Relaxed structures from a DFT study of interstitial Au in In3AlAs4 (P-43m)

They can include metastable forms and reference structures, such as a clean host or a free molecule. Learned potentials proposed many of the starting structures, and made any amorphous part.

A periodic cell (Al6As24AuIn18, charge +3), relaxed in r2SCAN+rVV10 with forces of up to 0.15 eV/Å left:
49
Lattice="-5.9727 -5.9727 5.9727 -5.9727 5.9727 5.9727 -5.9727 0 -11.9455" pbc="T T T"
As -7.412 1.366 -7.429
As -10.487 4.51 -7.428
In -8.83 -2.774 -6.107
In -8.976 2.913 -6.011
Al -11.956 0 -5.904
Al -5.972 0.052 -5.941
As -10.75 -4.417 -4.733
As -13.353 -1.478 -4.525
As -7.331 -1.409 -4.506
As -10.48 1.4 -4.518
As -4.572 1.492 -4.529
In -11.852 3.061 -3.076
In -14.908 -0.034 -2.999
In -8.899 0.014 -2.984
In -3.04 -0.021 -3.017
In -11.968 -2.938 -2.871
In -5.863 2.973 -2.777
As -13.296 1.412 -1.486
As -10.411 -1.445 -1.443
As -4.553 -1.438 -1.435
As -7.401 1.419 -1.382
As -10.546 4.503 -1.342
In -8.93 -2.999 0.04
Al -11.789 -0.006 -0.01
Al -5.964 -0.032 0.011
In -8.938 2.954 0.067
Au -14.536 0.583 0.736
As -13.239 -1.555 1.329
As -4.556 1.409 1.431
As -7.37 -1.455 1.452
As -10.461 1.395 1.485
As -7.397 4.541 1.454
In -3.005 -0.021 2.948
In -5.998 -3.056 2.982
In -8.881 -0.011 3.012
In -11.904 2.945 2.992
In -5.97 2.966 2.984
In -14.685 -0.243 3.302
As -7.466 -4.561 4.501
As -4.636 -1.412 4.51
As -10.433 -1.367 4.628
As -13.273 1.447 4.642
As -7.36 1.427 4.58
Al -6.053 5.895 5.842
In -8.978 2.962 5.938
In -8.948 -3.021 6.003
Al -11.891 -0.006 6.07
As -10.459 1.435 7.449
As -7.416 4.537 7.387

A periodic cell (Al6As24AuIn18, charge +3, atomic moments summing to 1.2 μB), relaxed in r2SCAN+rVV10 with forces of up to 0.10 eV/Å left:
49
Lattice="-5.9727 -5.9727 5.9727 -5.9727 5.9727 5.9727 -5.9727 0 -11.9455" pbc="T T T"
As -7.403 -1.417 -10.488
As -7.424 1.435 -7.366
In -9.133 -2.912 -6.055
Al -5.982 0.004 -5.96
In -9.022 3.001 -5.996
As -10.564 -4.558 -4.551
As -7.38 -1.497 -4.547
As -10.521 1.435 -4.525
As -4.566 1.44 -4.541
In -12.004 -3.014 -2.994
In -8.947 -0.004 -3.011
In -2.969 0.042 -3.016
In -11.943 3.006 -2.98
In -5.825 -2.894 -2.844
As -10.435 -1.53 -1.523
As -7.389 1.427 -1.455
As -13.378 1.411 -1.426
As -10.548 4.505 -1.365
As -4.44 -1.341 -1.348
Al -11.803 -0.111 -0.146
In -8.945 -3.027 0.009
Al -5.99 0.012 0.015
In -8.91 2.987 -0.007
As -13.347 -1.385 1.392
As -7.42 -1.425 1.414
As -10.489 1.409 1.41
As -4.555 1.439 1.428
Au -13.271 1.453 1.355
As -7.394 4.555 1.436
In -11.917 -2.957 3.011
In -6.009 -2.997 2.966
In -8.955 -0.037 3.021
In -2.99 0.026 2.979
In -5.985 2.966 2.982
In -15.037 -0.043 3.055
As -7.402 -4.532 4.549
As -4.633 -1.35 4.48
As -13.337 1.417 4.53
As -7.41 1.433 4.546
As -4.59 4.548 4.535
As -10.499 -1.434 4.568
In -8.958 -3.002 5.984
Al -11.917 -0.025 5.98
Al -6.005 0.025 6.006
In -8.933 2.967 6.008
Al -6.01 5.949 5.958
As -7.418 -1.418 7.416
As -10.527 1.446 7.402
In -9.02 -0.031 8.954

A periodic cell (Al6As24AuIn18, charge +1), relaxed in r2SCAN+rVV10 with forces of up to 0.11 eV/Å left:
49
Lattice="-5.9727 -5.9727 5.9727 -5.9727 5.9727 5.9727 -5.9727 0 -11.9455" pbc="T T T"
As -7.396 1.42 -7.432
In -9.02 -2.811 -6.05
In -8.957 2.947 -5.986
Al -5.994 0.039 -5.948
As -10.624 -4.525 -4.49
As -7.404 -1.414 -4.544
As -10.533 1.432 -4.539
As -4.55 1.45 -4.531
In -11.89 3.139 -3.089
In -8.943 0.039 -3.007
In -3.011 -0.022 -2.999
In -11.963 -2.891 -2.91
In -5.853 2.956 -2.833
As -13.271 1.457 -1.58
As -4.571 -1.444 -1.452
As -16.45 -1.411 -1.418
As -10.417 -1.437 -1.429
As -7.402 1.416 -1.411
As -10.55 4.491 -1.323
In -8.92 -3.009 0.033
Al -11.839 -0.033 -0.031
Al -5.968 -0.017 0.002
In -8.927 2.948 0.052
Au -14.306 0.635 0.623
As -7.393 -1.429 1.438
As -1.481 -1.403 1.362
As -4.565 1.448 1.417
As -7.399 4.543 1.443
As -13.293 -1.576 1.463
As -10.501 1.405 1.452
In -2.988 0.036 2.938
In -5.996 -3.014 2.968
In -8.917 0.009 2.997
In -11.964 2.965 2.962
In -5.95 3.014 3.002
In -14.957 -0.077 3.171
As -7.422 -4.56 4.509
As -4.608 -1.364 4.459
As -7.389 1.455 4.542
As -10.445 -1.385 4.599
As -13.346 1.422 4.568
Al -5.987 -5.961 5.942
In -8.997 2.968 5.941
In -8.935 -3.021 5.978
Al -11.935 -0.006 6.004
Al -5.996 0.019 5.976
As -7.393 -1.445 7.383
As -10.512 1.428 7.408
In -8.944 -0.004 8.927

A periodic cell (Al6As24AuIn18, charge -1), relaxed in r2SCAN+rVV10:
49
Lattice="-5.9727 -5.9727 5.9727 -5.9727 5.9727 5.9727 -5.9727 0 -11.9455" pbc="T T T"
In -8.931 -0.032 -8.956
As -7.366 1.486 -7.493
As -10.521 -1.428 -7.392
Al -5.854 0.13 -6.112
In -8.924 2.962 -5.972
In -8.99 -2.961 -5.877
As -10.671 -4.721 -4.726
As -7.251 -1.265 -4.7
As -13.336 -1.428 -4.545
As -10.497 1.416 -4.549
In -3.042 -0.022 -3.067
In -11.827 -2.97 -3.045
Au -8.948 -3.017 -2.999
In -6.069 -2.967 -2.978
In -8.931 -0.054 -3.014
In -11.924 2.986 -2.996
In -14.86 -0.022 -2.924
As -4.565 -1.435 -1.451
As -7.389 1.414 -1.452
As -10.459 4.567 -1.495
As -13.392 1.508 -1.387
As -10.607 -1.279 -1.327
In -8.876 -2.96 -0.108
Al -5.943 0.01 -0.01
In -8.966 2.967 -0.038
Al -12.013 0.114 0.093
As -10.461 -4.456 1.358
As -7.364 -1.425 1.412
As -4.497 1.398 1.419
As -13.391 -1.415 1.451
As -10.52 1.484 1.481
As -7.407 4.458 1.459
In -11.936 -2.988 2.97
In -5.96 -3.006 2.985
In -8.967 -0.028 2.963
In -14.911 0.101 2.956
In -5.963 2.904 2.973
As -7.431 -4.611 4.455
As -7.424 1.401 4.532
As -4.521 4.456 4.493
As -10.44 -1.513 4.552
As -13.192 1.255 4.684
Al -6.093 5.8 5.829
In -9.028 2.923 5.946
In -8.874 -3.044 5.979
Al -5.976 0.011 5.961
Al -11.813 -0.166 6.098
As -7.463 4.451 7.373
As -10.473 1.362 7.475

A periodic cell (Al6As24AuIn18, atomic moments summing to 0.5 μB), relaxed in r2SCAN+rVV10 with forces of up to 0.16 eV/Å left:
49
Lattice="-5.9727 -5.9727 5.9727 -5.9727 5.9727 5.9727 -5.9727 0 -11.9455" pbc="T T T"
In -8.943 -0.02 -8.969
As -7.386 1.45 -7.455
Al -5.887 0.079 -6.072
In -8.977 -2.976 -5.965
In -8.942 2.963 -5.975
As -10.604 -4.644 -4.656
As -13.355 -1.427 -4.556
As -7.313 -1.354 -4.633
As -10.506 1.413 -4.555
As -4.51 1.468 -4.581
In -11.907 -2.977 -3.024
Au -8.95 -3.018 -2.995
In -5.975 -2.982 -2.988
In -14.889 -0.011 -2.965
In -8.942 -0.008 -3.004
In -3.003 -0.01 -3.034
In -11.925 2.977 -2.999
In -5.963 2.976 -2.993
As -10.479 4.542 -1.468
As -10.566 -1.352 -1.372
As -4.538 -1.429 -1.444
As -7.383 1.411 -1.444
As -13.376 1.463 -1.42
In -8.9 -2.981 -0.04
Al -5.944 0 -0.009
In -8.951 2.965 -0.03
Al -11.999 0.073 0.067
As -13.377 -1.441 1.435
As -7.371 -1.428 1.417
As -10.498 1.445 1.447
As -4.512 1.41 1.418
As -7.407 4.489 1.441
In -5.959 -2.999 2.979
In -14.917 0.026 2.959
In -8.949 -0.02 2.972
In -5.96 2.939 2.969
As -7.408 -4.579 4.49
As -10.462 -1.486 4.534
As -4.546 -1.424 4.536
As -7.409 1.417 4.528
As -4.514 4.487 4.502
As -13.255 1.323 4.61
Al -6.047 5.846 5.865
In -8.908 -3.024 5.972
Al -5.976 0.005 5.955
In -8.986 2.952 5.952
Al -11.845 -0.122 6.053
As -10.486 1.396 7.434
As -7.428 4.486 7.39

A periodic cell (Al6As24AuIn18, charge +2, atomic moments summing to 0.6 μB), relaxed in r2SCAN+rVV10 with forces of up to 0.15 eV/Å left:
49
Lattice="-5.9727 -5.9727 5.9727 -5.9727 5.9727 5.9727 -5.9727 0 -11.9455" pbc="T T T"
As -7.42 1.401 -7.43
In -8.87 -2.757 -6.138
In -8.981 2.948 -6.013
Al -5.993 0.063 -5.945
As -10.702 -4.514 -4.569
As -13.353 -1.456 -4.55
As -7.363 -1.403 -4.526
As -10.51 1.419 -4.543
As -4.551 1.464 -4.536
In -11.862 3.104 -3.101
In -8.933 0.025 -3.003
In -3.02 -0.024 -3.008
In -11.979 -2.902 -2.874
In -5.844 2.947 -2.813
As -13.287 1.428 -1.547
As -10.433 -1.422 -1.428
As -4.565 -1.427 -1.438
As -7.414 1.427 -1.41
As -10.56 4.525 -1.355
Al -0.083 -0.029 -0.08
In -8.937 -2.987 0.035
Al -11.835 -0.004 -0.008
Al -5.977 -0.01 0.005
In -8.934 2.97 0.043
Au -14.443 0.642 0.669
As -13.268 -1.561 1.396
As -7.388 -1.433 1.439
As -1.481 -1.427 1.396
As -4.564 1.443 1.413
As -7.399 4.55 1.439
As -10.49 1.424 1.456
In -3.014 0.015 2.936
In -6.001 -3.024 2.967
In -8.914 0.003 2.989
In -11.928 2.971 2.983
In -5.972 2.991 2.984
In -14.783 -0.166 3.24
As -7.451 -4.547 4.5
As -4.621 -1.389 4.489
As -7.391 1.444 4.546
As -10.456 -1.372 4.598
As -13.314 1.455 4.605
In -8.989 2.97 5.933
In -8.947 -3.004 5.982
Al -11.92 0.004 6.029
Al -5.999 0.02 5.99
As -10.495 1.442 7.418
In -8.957 -0.023 8.916
As -10.506 -1.421 10.505

A periodic cell (Al6As24AuIn18, charge +2, atomic moments summing to 0.6 μB), relaxed in r2SCAN+rVV10 with forces of up to 0.18 eV/Å left:
49
Lattice="-5.9727 -5.9727 5.9727 -5.9727 5.9727 5.9727 -5.9727 0 -11.9455" pbc="T T T"
Al -5.975 0.01 -11.92
In -8.787 0.046 -8.892
As -7.37 1.537 -7.351
As -10.47 -1.416 -7.276
Al -6.006 0.009 -5.961
In -8.877 -3.121 -5.929
Al -11.957 0.065 -5.935
In -8.986 3.028 -5.938
As -7.458 -1.398 -4.556
As -10.55 -4.526 -4.517
As -13.359 -1.372 -4.506
As -4.612 1.419 -4.499
As -10.527 1.476 -4.52
In -11.917 -2.92 -2.972
In -6.013 -2.944 -3.001
In -8.989 0.025 -2.981
In -3.044 -0.014 -2.991
In -11.953 3.028 -2.978
As -13.341 1.403 -1.47
As -16.501 -1.397 -1.404
As -10.484 -1.402 -1.385
As -4.583 -1.423 -1.428
As -7.45 1.499 -1.449
As -10.547 4.578 -1.416
In -9.041 -3.17 -0.081
Al -6.04 0.027 -0.087
Al -11.949 0.01 0.021
In -9.002 3.016 0.006
As -7.593 -1.422 1.344
As -13.389 -1.397 1.436
As -1.44 -1.425 1.417
As -10.562 1.482 1.427
As -4.543 1.608 1.366
As -7.447 4.578 1.427
Au -5.476 -0.486 2.46
In -5.991 -3.139 3.015
In -11.966 -2.936 2.993
In -14.963 -0.007 2.981
In -9.051 0.051 2.988
In -6.011 3.065 3.005
As -13.357 1.402 4.498
As -7.418 1.447 4.527
As -7.45 -4.589 4.562
As -10.536 -1.415 4.565
In -8.836 -2.868 5.895
Al -11.971 0 5.984
In -8.985 3.004 5.962
As -10.512 1.423 7.378
In -8.992 0.005 8.972

A periodic cell (Al6As24AuIn18, charge +2, atomic moments summing to 0.6 μB), relaxed in r2SCAN+rVV10 with forces of up to 0.11 eV/Å left:
49
Lattice="-5.9727 -5.9727 5.9727 -5.9727 5.9727 5.9727 -5.9727 0 -11.9455" pbc="T T T"
As -7.389 1.406 -7.414
In -8.959 -2.939 -5.976
Al -5.966 -0.005 -5.963
In -8.955 2.919 -5.981
As -4.516 1.412 -4.554
As -10.591 -4.472 -4.481
As -7.386 -1.428 -4.535
As -10.521 1.411 -4.538
In -11.881 3.087 -3.089
In -8.947 -0.008 -2.997
In -2.975 -0.008 -2.975
In -12.011 -2.875 -2.886
In -5.88 2.858 -2.878
As -13.301 1.493 -1.491
As -10.48 -1.397 -1.4
As -4.537 -1.424 -1.434
As -7.427 1.398 -1.398
As -10.509 4.546 -1.419
In -8.953 -2.992 0.004
Au -14.93 -0.011 0.015
Al -11.919 0.016 0.011
Al -5.971 -0.03 0.001
In -8.959 2.981 0.001
As -7.407 -1.428 1.432
As -1.456 -1.402 1.393
As -10.511 1.447 1.439
As -4.515 1.403 1.395
As -7.406 4.56 1.423
As -13.279 -1.492 1.486
In -6.06 2.863 2.88
In -5.989 -2.984 2.976
In -14.908 -0.002 3.03
In -8.965 -0.006 2.972
In -2.991 -0.008 2.984
In -11.925 2.99 2.993
As -7.4 -4.528 4.531
As -10.508 -1.411 4.546
As -4.553 -1.425 4.525
As -13.356 1.453 4.546
As -4.622 4.49 4.476
As -7.425 1.412 4.552
Al -5.989 -5.958 5.959
In -8.953 -2.992 5.965
Al -11.944 -0.002 5.971
Al -5.968 -0.003 5.956
In -8.965 2.981 5.965
As -7.404 -1.421 7.38
As -10.533 1.453 7.395
In -8.972 0.004 8.907

A periodic cell (Al6As24AuIn18, charge +1), relaxed in r2SCAN+rVV10 with forces of up to 0.13 eV/Å left:
49
Lattice="-5.9727 -5.9727 5.9727 -5.9727 5.9727 5.9727 -5.9727 0 -11.9455" pbc="T T T"
In -8.946 -0.013 -8.969
As -7.391 1.404 -7.425
In -9.092 -2.975 -6.028
Al -11.945 -0.002 -5.954
Al -5.979 -0.01 -5.977
In -8.919 2.955 -5.985
As -10.478 1.406 -4.559
As -4.534 1.402 -4.557
As -10.523 -4.579 -4.549
As -7.46 -1.329 -4.492
In -11.967 -3.018 -3.02
In -2.974 -0.007 -3.008
In -11.944 2.953 -3.035
In -5.972 2.959 -3.03
In -9.057 0.02 -2.866
As -13.433 1.331 -1.578
As -10.554 -1.509 -1.413
As -4.5 -1.404 -1.401
As -7.373 1.414 -1.448
As -10.529 4.484 -1.414
In -8.953 -3.02 0.005
Al -11.939 -0.053 -0.011
Al -5.973 -0.002 0.009
In -8.906 2.957 0.011
Au -12.386 2.529 0.454
As -7.404 -1.451 1.411
As -13.383 -1.442 1.43
As -4.535 1.405 1.434
As -7.387 4.528 1.438
As -10.357 1.304 1.477
In -5.989 -3.013 2.967
In -14.953 -0.039 2.981
In -5.976 2.95 2.971
In -8.876 -0.156 3.139
In -11.876 2.955 3.118
As -7.402 -4.562 4.527
As -4.593 -1.404 4.491
As -13.4 1.384 4.538
As -10.561 -1.502 4.576
As -7.385 1.427 4.565
As -4.58 4.474 4.581
In -8.956 -3.032 5.972
Al -11.961 -0.015 5.969
In -8.944 2.976 5.982
Al -5.988 5.962 5.964
As -7.409 -1.45 7.387
As -10.535 1.431 7.37
As -7.397 4.535 7.398
In -9.111 -0.14 8.88

A periodic cell (Al6As24AuIn18, charge +1), relaxed in r2SCAN+rVV10:
49
Lattice="-5.9727 -5.9727 5.9727 -5.9727 5.9727 5.9727 -5.9727 0 -11.9455" pbc="T T T"
As -7.398 1.407 -7.413
In -8.961 -2.949 -5.974
Al -5.974 -0.006 -5.966
In -8.952 2.945 -5.979
As -4.528 1.413 -4.553
As -10.597 -4.478 -4.47
As -7.389 -1.437 -4.534
As -10.512 1.414 -4.539
In -11.886 3.09 -3.093
In -8.948 -0.007 -2.995
In -2.981 -0.005 -2.983
In -12.009 -2.878 -2.882
In -5.89 2.881 -2.88
As -13.293 1.49 -1.5
As -10.483 -1.397 -1.394
As -4.536 -1.431 -1.438
As -7.424 1.393 -1.398
As -10.512 4.542 -1.423
In -8.952 -2.992 0.009
Au -14.925 -0.004 0.012
Al -11.931 0.018 0.015
Al -5.972 -0.033 0
In -8.963 2.983 -0.002
As -7.408 -1.434 1.434
As -1.453 -1.399 1.384
As -10.508 1.44 1.441
As -4.521 1.397 1.396
As -7.413 4.555 1.414
As -13.284 -1.5 1.496
In -6.05 2.886 2.886
In -5.988 -2.984 2.98
In -14.914 0.008 3.026
In -8.961 -0.004 2.977
In -2.991 -0.009 2.983
In -11.93 2.988 2.991
As -7.404 -4.536 4.529
As -4.55 -1.435 4.525
As -13.36 1.447 4.548
As -4.613 4.481 4.468
As -10.499 -1.415 4.557
As -7.414 1.412 4.551
Al -5.975 -5.954 5.951
In -8.952 -2.991 5.97
Al -11.944 0.004 5.972
Al -5.96 -0.003 5.959
In -8.966 2.982 5.958
As -7.399 -1.427 7.384
As -10.53 1.45 7.393
In -8.965 0.017 8.906

A periodic cell (Al6As24AuIn18, atomic moments summing to 0.6 μB), relaxed in r2SCAN+rVV10:
49
Lattice="-5.9727 -5.9727 5.9727 -5.9727 5.9727 5.9727 -5.9727 0 -11.9455" pbc="T T T"
In -8.932 -0.014 -8.963
As -7.404 1.419 -7.39
In -8.959 -2.96 -5.978
Al -5.97 0.001 -5.961
In -8.958 2.981 -5.975
As -10.509 1.416 -4.559
As -7.397 -1.428 -4.531
As -4.489 1.38 -4.54
As -10.6 -4.414 -4.436
In -11.87 3.115 -3.111
In -5.952 -2.968 -2.978
In -8.974 -0.014 -2.989
In -2.925 -0.024 -2.973
In -12.018 -2.848 -2.861
In -5.876 2.832 -2.865
As -13.291 1.549 -1.539
As -10.518 -1.366 -1.35
As -4.519 -1.428 -1.437
As -7.438 1.372 -1.383
As -10.502 4.586 -1.443
In -8.962 -2.991 0.002
Al -17.819 0.028 -0.028
Au -14.931 -0.009 0.013
Al -12.038 0.023 0.026
Al -5.971 -0.04 -0.002
In -9.002 2.977 -0.021
As -1.417 -1.37 1.347
As -7.423 -1.427 1.431
As -10.555 1.434 1.426
As -4.503 1.371 1.381
As -7.413 4.512 1.388
As -13.271 -1.554 1.548
In -6.058 2.835 2.866
In -5.987 -2.967 2.971
In -14.899 0.029 2.985
In -9.013 -0.02 2.968
As -4.634 4.43 4.42
As -7.357 -4.538 4.541
As -4.542 -1.424 4.522
As -7.448 1.381 4.536
As -13.352 1.452 4.547
As -10.498 -1.458 4.581
In -8.913 -2.999 5.99
Al -11.945 -0.01 5.97
Al -5.97 0 5.956
In -8.951 2.982 5.965
As -7.411 -1.387 7.408
As -10.537 1.454 7.39
In -8.985 0.033 8.947

A periodic cell (Al6As24AuIn18, atomic moments summing to 0.6 μB), relaxed in r2SCAN+rVV10 with forces of up to 0.10 eV/Å left:
49
Lattice="-5.9727 -5.9727 5.9727 -5.9727 5.9727 5.9727 -5.9727 0 -11.9455" pbc="T T T"
As -10.495 -1.425 -7.413
As -7.38 1.409 -7.432
As -10.54 4.483 -7.375
In -8.951 -2.987 -5.98
Al -11.927 -0.011 -5.973
Al -5.973 -0.01 -5.987
In -8.943 2.935 -5.993
As -10.538 -4.563 -4.615
As -13.326 -1.485 -4.562
As -4.548 1.431 -4.564
As -7.415 -1.412 -4.549
As -10.511 1.418 -4.542
In -2.946 0.028 -3.058
In -11.898 -3.018 -2.994
In -6.023 -3 -2.999
In -8.958 0.008 -2.983
In -11.973 2.958 -3.005
In -5.959 2.97 -2.974
In -14.785 -0.168 -2.838
As -4.5 -1.402 -1.475
As -10.505 -1.428 -1.439
As -13.331 1.415 -1.378
As -7.385 1.409 -1.427
As -10.549 4.485 -1.425
In -8.96 -3.004 -0.034
Al -11.903 -0.007 0.026
Al -5.987 -0.041 0.013
Al -0.032 -0.006 -0.042
In -8.924 2.986 -0.008
Au -6.046 -3.153 0.08
As -13.34 -1.492 1.385
As -1.429 -1.423 1.427
As -4.541 1.411 1.413
As -10.502 1.464 1.438
As -7.367 4.566 1.393
As -7.489 -1.352 1.519
In -15.066 -0.172 2.826
In -5.972 2.979 2.946
In -5.918 -3.011 2.981
In -2.979 0.004 2.972
In -9.045 0.079 3.098
As -13.519 1.293 4.38
As -7.414 -4.527 4.51
As -10.563 -1.423 4.586
As -7.371 1.442 4.554
In -8.97 -2.989 5.963
Al -11.947 0.099 5.969
In -8.941 2.96 6
As -10.344 1.285 7.531

A periodic cell (Al6As24AuIn18, charge +2, atomic moments summing to 0.6 μB), relaxed in r2SCAN+rVV10 with forces of up to 0.24 eV/Å left:
49
Lattice="-5.9727 -5.9727 5.9727 -5.9727 5.9727 5.9727 -5.9727 0 -11.9455" pbc="T T T"
As -7.371 -1.25 -10.476
In -9.05 0.041 -8.849
As -10.499 -1.506 -7.393
As -7.362 1.421 -7.417
As -10.499 4.528 -7.398
Al -11.877 -5.901 -6.016
In -8.92 -3.006 -5.951
Al -11.921 -0.107 -5.978
In -8.878 2.999 -5.993
Al -5.97 0.022 -5.942
Au -12.568 2.495 -5.342
As -10.35 1.342 -4.558
As -10.475 -4.534 -4.531
As -13.362 -1.459 -4.54
As -7.376 -1.437 -4.544
As -4.532 1.422 -4.52
In -11.918 -2.998 -2.997
In -14.903 -0.035 -2.992
In -2.955 0.002 -2.999
In -5.971 2.954 -2.976
In -8.881 -0.142 -2.852
In -11.762 2.875 -2.747
As -4.574 -1.367 -1.46
As -10.533 -1.472 -1.383
As -13.374 1.376 -1.396
As -7.397 1.434 -1.404
As -10.456 4.603 -1.376
In -8.95 -3.027 0.016
Al -11.939 -0.02 0.033
Al -5.981 0.024 0.034
In -8.94 2.968 0.03
As -7.39 -1.442 1.42
As -10.52 1.437 1.433
As -4.51 1.426 1.422
As -7.405 4.535 1.433
As -13.347 -1.444 1.456
In -9.09 -0.142 2.919
In -5.938 3 2.934
In -5.976 -2.993 2.965
In -14.895 0.004 2.972
In -11.95 2.97 2.988
As -7.374 1.328 4.411
As -7.387 -4.537 4.518
As -13.364 1.424 4.545
As -10.54 -1.477 4.587
In -9.2 2.86 5.818
In -8.923 -3.011 5.965
Al -11.969 -0.022 5.973
As -10.545 1.367 7.429

A periodic cell (Al6As24AuIn18, charge +2, atomic moments summing to 0.6 μB), relaxed in r2SCAN+rVV10 with forces of up to 0.16 eV/Å left:
49
Lattice="-5.9727 -5.9727 5.9727 -5.9727 5.9727 5.9727 -5.9727 0 -11.9455" pbc="T T T"
In -8.931 -0.024 -8.924
As -7.4 1.422 -7.384
As -10.483 -1.409 -7.339
In -8.992 2.953 -6
In -8.956 -3.018 -5.947
Al -11.922 -0.018 -5.903
Al -5.997 0.005 -5.948
Al -11.953 5.947 -5.94
As -10.527 -4.557 -4.535
As -13.373 -1.456 -4.529
As -7.38 -1.474 -4.538
As -10.497 1.421 -4.519
As -4.526 1.396 -4.544
As -13.372 4.528 -4.512
In -11.949 -3.012 -2.973
In -8.953 -0.041 -3.025
In -2.966 -0.009 -2.993
In -11.982 2.928 -3.005
In -6.011 -2.924 -2.858
As -13.432 1.411 -1.461
As -7.327 1.417 -1.528
As -10.6 4.559 -1.474
As -10.514 -1.431 -1.436
As -4.48 -1.428 -1.407
In -8.887 3.189 -0.151
Al -12.041 -0.039 -0.08
In -8.99 -3.018 -0.029
Al -5.879 -0.01 0.009
Au -8.497 0.603 0.697
As -7.28 -1.603 1.411
As -13.411 -1.456 1.407
As -10.702 1.448 1.407
As -7.366 4.552 1.449
As -4.531 1.4 1.482
In -11.851 -2.914 2.886
In -14.94 -0.019 2.947
In -5.952 2.976 2.994
In -5.838 -3.098 3.169
In -8.744 -0.233 3.288
As -13.405 1.391 4.533
As -7.428 -4.579 4.583
As -10.563 -1.467 4.622
As -7.334 1.455 4.625
As -4.565 4.539 4.556
In -8.951 -3.036 6.031
Al -11.969 0.041 6.009
In -8.941 2.98 6.017
As -10.51 1.426 7.411
In -8.981 -0.055 8.946

A periodic cell (Al6As24AuIn18, charge +1), relaxed in r2SCAN+rVV10 with forces of up to 0.12 eV/Å left:
49
Lattice="-5.9727 -5.9727 5.9727 -5.9727 5.9727 5.9727 -5.9727 0 -11.9455" pbc="T T T"
As -7.393 1.367 -7.469
In -9.067 2.788 -6.107
In -9.004 -2.998 -5.996
Al -6.003 -0.037 -5.986
As -10.567 -4.532 -4.57
As -7.451 -1.438 -4.57
As -4.551 1.386 -4.59
As -10.58 1.381 -4.53
In -11.984 -2.977 -3.017
In -6.007 -2.956 -3.01
In -9.023 -0.056 -3.011
In -3.031 -0.028 -2.997
In -6.059 2.801 -3.014
In -11.986 2.99 -3.018
As -13.426 1.451 -1.475
As -10.556 4.524 -1.453
As -10.562 -1.456 -1.438
As -4.567 -1.443 -1.434
As -7.459 1.337 -1.426
Al -11.999 0.027 -0.085
In -8.86 3.071 -0.114
In -8.982 -3.008 -0.032
Al -5.974 -0.033 0.009
As -13.58 -1.486 1.307
As -10.486 1.563 1.344
As -7.418 -1.461 1.405
As -4.571 1.411 1.427
As -7.405 4.565 1.43
Au -11.459 -0.569 2.406
In -5.982 -2.992 2.968
In -15.014 -0.002 2.952
In -8.828 0.034 3.004
In -3.018 -0.045 2.957
In -5.974 3.005 2.957
As -7.385 -4.602 4.484
As -4.578 -1.437 4.529
As -13.389 1.401 4.496
As -4.547 4.527 4.533
As -10.49 -1.491 4.634
As -7.375 1.477 4.562
In -8.892 -3.122 5.981
Al -11.946 0.008 5.975
Al -6.009 -0.033 5.964
In -8.993 2.978 5.966
Al -5.985 5.945 5.961
As -7.453 -1.445 7.377
As -10.527 1.429 7.399
As -7.43 4.533 7.37
In -8.985 -0.017 8.942

A periodic cell (Al6As24AuIn18, charge +1), relaxed in r2SCAN+rVV10 with forces of up to 0.18 eV/Å left:
49
Lattice="-5.9727 -5.9727 5.9727 -5.9727 5.9727 5.9727 -5.9727 0 -11.9455" pbc="T T T"
As -7.433 1.464 -7.45
In -8.991 -2.967 -6.054
In -8.973 3.054 -6.056
Al -5.956 0.092 -6.039
As -7.391 -1.408 -4.655
As -10.519 -4.502 -4.577
As -10.589 1.534 -4.65
As -4.596 1.416 -4.486
In -9 0.239 -3.105
In -11.991 -2.959 -3.045
In -2.941 0.028 -2.99
In -11.975 3.052 -3.014
Au -8.426 -2.358 -2.448
As -10.602 -1.377 -1.465
As -4.52 -1.394 -1.46
As -13.375 1.462 -1.481
As -7.402 1.482 -1.476
As -10.528 4.585 -1.461
Al -6.003 0.015 -0.065
In -8.941 3.056 -0.055
Al -11.977 0.088 0.005
In -9.027 -2.99 0.148
As -13.389 -1.396 1.377
As -7.398 -1.4 1.411
As -1.436 -1.37 1.397
As -10.427 1.42 1.356
As -4.577 1.448 1.369
As -7.396 4.595 1.388
In -14.945 0.023 2.938
In -3.012 0.045 2.931
In -11.768 2.981 2.905
In -5.969 3.024 2.933
In -11.966 -2.902 2.968
In -5.968 -2.946 2.962
In -8.921 0.024 2.989
As -7.399 -4.485 4.518
As -10.525 -1.368 4.514
As -4.55 -1.379 4.497
As -13.363 1.418 4.516
As -7.392 1.486 4.507
Al -5.977 -5.928 5.936
In -8.992 -2.961 5.931
Al -6.003 0.014 5.92
In -8.936 3.032 5.943
Al -11.887 0.054 6.004
As -7.433 -1.403 7.347
As -10.484 1.503 7.392
In -8.952 0.034 8.916
As -10.534 -1.371 10.453

A periodic cell (Al6As24AuIn18, atomic moments summing to 0.6 μB), relaxed in r2SCAN+rVV10 with forces of up to 0.13 eV/Å left:
49
Lattice="-5.9727 -5.9727 5.9727 -5.9727 5.9727 5.9727 -5.9727 0 -11.9455" pbc="T T T"
As -7.412 1.464 -7.436
Al -6.011 0.005 -6.014
In -8.974 2.995 -5.982
Au -11.97 -3.139 -5.941
In -8.953 -3.006 -5.944
As -10.529 1.43 -4.564
As -4.574 1.424 -4.613
As -7.415 -1.409 -4.547
As -10.355 -4.682 -4.402
In -3.129 -0.155 -3.141
In -11.891 -2.99 -2.991
In -6.011 -3.001 -3.008
In -8.964 0.027 -3.007
In -11.952 2.999 -3.022
In -15.003 0.081 -2.893
As -7.391 1.424 -1.457
As -4.583 -1.481 -1.424
As -10.496 -1.406 -1.439
As -13.351 1.456 -1.42
As -10.54 4.497 -1.399
In -8.955 -2.973 -0.003
Al -11.937 0 -0.002
Al -5.98 0.001 -0.019
In -8.951 2.947 -0.011
As -13.33 -1.475 1.414
As -7.417 -1.4 1.426
As -10.524 1.428 1.431
As -4.556 1.453 1.397
As -7.375 4.499 1.388
In -2.935 0.064 2.891
In -11.902 -3.005 2.986
In -6.011 -2.986 2.971
In -8.969 0.017 2.984
In -5.964 2.987 2.997
In -14.779 -0.154 3.141
As -7.536 -4.672 4.378
As -10.5 -1.423 4.538
As -4.477 -1.378 4.476
As -7.391 1.418 4.535
As -13.333 1.431 4.601
As -4.582 4.563 4.575
In -8.942 -3.003 5.932
Al -5.963 -5.869 5.964
Al -11.903 0.001 5.996
Al -5.977 -0.032 5.966
In -8.925 2.993 5.962
As -10.502 1.471 7.41
As -7.365 4.576 7.354
As -7.474 -1.353 7.47
